Al-doped ferroelectric HfO$_{2}$ (Pca21, 6.25% cation substitution, 1.56% of O sites vacant for charge compensation) with dopants filling adjacent (001) cation planes one after another, stress-free, Hf30Al2O63 cell, uniform polarization reversal through the tetragonal structure / r²SCAN+rVV10 (remark: the tetragonal structure is distorted) / transition-state cell volume normalized per cation site 33.14 Å^3 / theoretical E$_{gap}$ (at the transition state) 4.61 eV
wurtzite GaN alloyed with Ca and Si at 8.33% and 8.33% of the cation sites, respectively, stress-free, one quasi-random Ga40Ca4Si4N48 cell / r²SCAN+rVV10 / cell volume normalised by the number of cation sites 23.12 Å^3 / lattice parameter ratio c/a 1.628 / u$_{avg}$ (wurtzite internal parameter) 0.3769
polar o-HfO$_{2}$ with 3.12% of the cations replaced by Ca and 1.56% of the O sites left vacant as compensation, stress-free, one quasi-random Hf31CaO63 cell, uniform polarization reversal with oxygen crossing the cation planes, through Pbcm / r²SCAN+rVV10 / transition-state cell volume normalized per cation site 32.52 Å^3 / theoretical E$_{gap}$ (at the transition state) 3.79 eV
polar o-ZrO$_{2}$ with 3.12% of the cations replaced by Ba and 1.56% of the O sites left vacant as compensation, (111) film at +2% biaxial strain, one quasi-random Zr31BaO63 cell / r²SCAN+rVV10 / cell volume normalised by the number of cation sites 34.99 Å^3 / average anion off-centring along the polar direction, relative to the fluorite sites 0.265 angstrom / average in-plane normal stress, (σ$_{1}$ + σ$_{2}$)/2, tension positive 5.7 GPa
In-substituted AlN in the layered hexagonal phase, kept flat, with In at 8.33% cation-site occupancy, clamped to the wurtzite phase's (0001) plane at -2% biaxial strain, one quasi-random Al44In4N48 cell / r²SCAN+rVV10 / cell volume normalised by the number of cation sites 19.12 Å^3 / lattice parameter ratio c/a 1.518 / average in-plane normal stress, (σ$_{1}$ + σ$_{2}$)/2, tension positive -48.1 GPa
wurtzite GaN alloyed with Li and Nb at 12.5% and 12.5% of the cation sites, respectively, stress-free, one quasi-random Ga36Li6Nb6N48 cell, lowest unconstrained path found for polarization reversal in 48 formula units / r²SCAN+rVV10 (remark: the saddle is unconfirmed) / transition-state cell volume normalized per cation site 23.68 Å^3 / c/a ratio at the transition state 1.579 / theoretical E$_{gap}$ (at the transition state) 0.44 eV
rocksalt GaN co-doped with 8.33% Be on the cation sublattice and 8.33% O on the anion sublattice, stress-free, one quasi-random Ga44Be4N44O4 cell / r²SCAN+rVV10 / cell volume normalised by the number of cation sites 18.53 Å^3
w-ZnO:Mg with Mg at 25% of cation sites, stress-free, one quasi-random Zn36Mg12O48 cell, lowest unconstrained path found for polarization reversal in 48 formula units / r²SCAN+rVV10 / transition-state cell volume normalized per cation site 23.85 Å^3 / c/a ratio at the transition state 1.585 / theoretical E$_{gap}$ (at the transition state) 1.85 eV
wurtzite polymorph of Al$_{0.75}$Sc$_{0.25}$N with P substituting for 4.17 of every 100 anions, stress-free, one quasi-random Al36Sc12P2N46 cell / r²SCAN+rVV10 / cell volume normalised by the number of cation sites 23.05 Å^3 / lattice parameter ratio c/a 1.548 / u$_{avg}$ (wurtzite internal parameter) 0.3921
wurtzite GaN alloyed with Mg and Ta at 8.33% and 4.17% of the cation sites, respectively, stress-free, one quasi-random Ga42Mg4Ta2N48 cell / r²SCAN+rVV10 / cell volume normalised by the number of cation sites 23.06 Å^3 / lattice parameter ratio c/a 1.621 / u$_{avg}$ (wurtzite internal parameter) 0.3778
wurtzite Al$_{0.75}$Sc$_{0.25}$N alloyed with Zn and Zr at 8.33% and 8.33% of the cation sites, respectively, stress-free, one quasi-random Al28Sc12Zr4Zn4N48 cell / r²SCAN+rVV10 / cell volume normalised by the number of cation sites 23.48 Å^3 / lattice parameter ratio c/a 1.527 / u$_{avg}$ (wurtzite internal parameter) 0.3956
polar orthorhombic (Pca21) Hf0.5Zr0.5O2 with Al on 6.25% of the cation sites and compensating vacancies on 1.56% of the O sites, (111) film at 0% biaxial strain, one quasi-random Hf15Zr15Al2O63 cell / r²SCAN+rVV10 / cell volume normalised by the number of cation sites 33.21 Å^3 / average anion off-centring along the polar direction, relative to the fluorite sites 0.235 angstrom / average in-plane normal stress, (σ$_{1}$ + σ$_{2}$)/2, tension positive -0.1 GPa
polar o-HfO$_{2}$ co-doped on the cation sublattice with Gd (3.12%) and Ta (3.12%), stress-free, one quasi-random Hf30GdTaO64 cell, lowest unconstrained path found for polarization reversal in 32 formula units / r²SCAN+rVV10 (remark: 4f levels left out) / transition-state cell volume normalized per cation site 33.03 Å^3 / theoretical E$_{gap}$ (at the transition state) 4.25 eV
ZrO$_{2}$ (polar orthorhombic, No. 29) doped with Gd on 3.12% of cation sites and F on 1.56% of anion sites, stress-free, one quasi-random Zr31GdO63F cell, uniform polarization reversal with the polar and spacer layers swapping roles / r²SCAN+rVV10 (remark: 4f levels left out) / transition-state cell volume normalized per cation site 34.27 Å^3 / theoretical E$_{gap}$ (at the transition state) 4.65 eV
orthorhombic Pca2₁ ZrO$_{2}$, (111) film at -3% biaxial strain / r²SCAN+rVV10 / cell volume normalised by the number of cation sites 32.71 Å^3 / average anion off-centring along the polar direction, relative to the fluorite sites 0.312 angstrom / average in-plane normal stress, (σ$_{1}$ + σ$_{2}$)/2, tension positive -13.3 GPa
antipolar orthorhombic (Pbca) ZrO2 with Y on 6.25% of the cation sites and compensating vacancies on 1.56% of the O sites, clamped to the polar phase's (001) plane at 0% biaxial strain, in its own lowest orientation, one quasi-random Zr30Y2O63 cell / r²SCAN+rVV10 / cell volume normalised by the number of cation sites 33.89 Å^3 / average in-plane normal stress, (σ$_{1}$ + σ$_{2}$)/2, tension positive -1.0 GPa
polar o-ZrO$_{2}$ with 3.12% of the cations replaced by Mg and 1.56% of the O sites left vacant as compensation, (001) film at +3% biaxial strain, one quasi-random Zr31MgO63 cell / r²SCAN+rVV10 / cell volume normalised by the number of cation sites 35.39 Å^3 / average anion off-centring along the polar direction, relative to the fluorite sites 0.225 angstrom / average in-plane normal stress, (σ$_{1}$ + σ$_{2}$)/2, tension positive 10.4 GPa
polar orthorhombic (space group No. 29) ZrO$_{2}$ co-substituted with La (6.25% of cation sites) and Ti (3.12% of cation sites) plus compensating O-site vacancies (1.56% of O sites), stress-free, one quasi-random Zr29La2TiO63 cell, uniform polarization reversal through the tetragonal structure / r²SCAN+rVV10 / transition-state cell volume normalized per cation site 34.55 Å^3 / theoretical E$_{gap}$ (at the transition state) 3.56 eV
Hf$_{0.5}$Zr$_{0.5}$O$_{2}$ (Pca2₁) doped with Ti at 6.25% of the cation sublattice, (111) film at +3% biaxial strain, one quasi-random Hf15Zr15Ti2O64 cell / r²SCAN+rVV10 / cell volume normalised by the number of cation sites 34.42 Å^3 / average anion off-centring along the polar direction, relative to the fluorite sites 0.210 angstrom / average in-plane normal stress, (σ$_{1}$ + σ$_{2}$)/2, tension positive 6.6 GPa
Hf$_{0.5}$Zr$_{0.5}$O$_{2}$:Y,Ti (antipolar Pbca, Y = 12.5% of cations, Ti = 6.25% of cations, compensating V_O = 3.12% of O sites), stress-free, one quasi-random Hf13Zr13Y4Ti2O62 cell / r²SCAN+rVV10 / cell volume normalised by the number of cation sites 33.83 Å^3
wurtzite AlN with Sc on 8.33% of the cation sites, (0001) film at -3% biaxial strain, one quasi-random Al44Sc4N48 cell / r²SCAN+rVV10 / cell volume normalised by the number of cation sites 20.46 Å^3 / lattice parameter ratio c/a 1.669 / u$_{avg}$ (wurtzite internal parameter) 0.3746 / average in-plane normal stress, (σ$_{1}$ + σ$_{2}$)/2, tension positive -14.7 GPa
polar o-HfO$_{2}$ co-doped on the cation sublattice with Al (12.5%) and Nb (12.5%), stress-free, one quasi-random Hf24Al4Nb4O64 cell / r²SCAN+rVV10 / cell volume normalised by the number of cation sites 32.66 Å^3 / average anion off-centring along the polar direction, relative to the fluorite sites 0.211 angstrom
zinc blende GaN doped with 50% In on the cation sites, stress-free, one quasi-random Ga24In24N48 cell / r²SCAN+rVV10 / cell volume normalised by the number of cation sites 26.51 Å^3
sphalerite-type ZnO with Li and Ga occupying 4.17% and 4.17% of the cation sublattice, respectively, stress-free, one quasi-random Zn44Li2Ga2O48 cell / r²SCAN+rVV10 / cell volume normalised by the number of cation sites 23.25 Å^3
polar orthorhombic (space group No. 29) ZrO$_{2}$ co-substituted with Al (12.5% of cation sites) and Ti (6.25% of cation sites) plus compensating O-site vacancies (3.12% of O sites), stress-free, one quasi-random Zr26Al4Ti2O62 cell / r²SCAN+rVV10 / cell volume normalised by the number of cation sites 33.27 Å^3 / average anion off-centring along the polar direction, relative to the fluorite sites 0.156 angstrom
polar orthorhombic (Pca21) HfO2 with Al on 3.12% of the cation sites, Sc on 3.12% of the cation sites and compensating vacancies on 1.56% of the O sites, stress-free, one quasi-random Hf30AlScO63 cell, lowest unconstrained path found for polarization reversal in 32 formula units / r²SCAN+rVV10 / transition-state cell volume normalized per cation site 32.70 Å^3 / theoretical E$_{gap}$ (at the transition state) 4.11 eV
Pca2_1 ZrO$_{2}$:Ge with 6.25% Ge on the cation sublattice and 3.12% uncompensated O vacancies on the O sublattice, stress-free, one quasi-random Zr30Ge2O62 cell / r²SCAN+rVV10 / cell volume normalised by the number of cation sites 34.10 Å^3 / average anion off-centring along the polar direction, relative to the fluorite sites 0.236 angstrom
HfO$_{2}$ (Pca2₁) doped with Ce at 6.25% of the cation sublattice, (111) film at -3% biaxial strain, one quasi-random Hf30Ce2O64 cell, lowest unconstrained path found for polarization reversal in 32 formula units / r²SCAN+rVV10 (remark: the saddle is unconfirmed) / transition-state cell volume normalized per cation site 33.14 Å^3 / theoretical E$_{gap}$ (at the transition state) 2.40 eV
wurtzite ZnO with Cd on 25% of the cation sites, stress-free, one quasi-random Zn36Cd12O48 cell, uniform polarization reversal through the layered hexagonal structure / r²SCAN+rVV10 / transition-state cell volume normalized per cation site 24.29 Å^3 / c/a ratio at the transition state 1.297 / theoretical E$_{gap}$ (at the transition state) 0.94 eV
Ba-doped tetragonal (P42/nmc) Hf$_{0.25}$Zr$_{0.75}$O$_{2}$ with Ba on 6.25% of cation sites and compensating vacancies on 3.12% of O sites, stress-free, one quasi-random Zr23Hf7Ba2O62 cell / r²SCAN+rVV10 (remark: the tetragonal cell is distorted, and is tetragonal only on average) / cell volume normalised by the number of cation sites 34.22 Å^3
polar o-HfO$_{2}$ with 3.12% of the cations replaced by Ca and 1.56% of the O sites left vacant as compensation, (111) film at 0% biaxial strain, one quasi-random Hf31CaO63 cell, uniform polarization reversal through the tetragonal structure / r²SCAN+rVV10 / transition-state cell volume normalized per cation site 33.18 Å^3 / theoretical E$_{gap}$ (at the transition state) 4.62 eV
Al/Nb co-doped tetragonal HfO$_{2}$ (P42/nmc) with 6.25% Al and 6.25% Nb on the cation sites, clamped to the polar phase's (001) plane at -2% biaxial strain, in its own lowest orientation, one quasi-random Hf28Al2Nb2O64 cell / r²SCAN+rVV10 (remark: the tetragonal cell is distorted, and is tetragonal only on average) / cell volume normalised by the number of cation sites 32.85 Å^3 / average in-plane normal stress, (σ$_{1}$ + σ$_{2}$)/2, tension positive -3.9 GPa